Cu2GaAlO4 in P-3m1, no. 164, biaxially strained by +1.6% in the (0001) plane; revTPSS; electron effective mass 0.52 m0